Computed values

formula; symmetry; theory; energy of mixing from Ba2SrPbTe4 and Ba2SrPbS4 in the P2/m structure [meV/atom]
Ba2SrPbTeS3; Pm, No. 6; vdW-DF-cx; 28.35